{"compound": "m-hafnium dioxide", "system": "complex of a Ca atom occupying a Hf lattice site and a S atom occupying an O lattice site, charge +2, on the O site with 3 Hf at 2.04 to 2.14 Å, atom: O with 1 S at 1.65 Å, 2 Hf at 2.09 to 2.48 Å and 1 Ca at 2.32 Å, 1.6 Å from the defect", "method": "r2SCAN ΔSCF", "remark": "such values missed their lab check", "O 1s core-level shift relative to the same site in the perfect crystal [eV]": 2.47, "O 1s BE shift referenced to the mean over O sites in the pristine host [eV]": 2.23, "initial-state contribution to the O 1s core-level shift relative to the same site in the perfect crystal [eV]": 2.51, "final-state term of the O 1s CLS (referenced to the equivalent site in the defect-free bulk) [eV]": -0.04}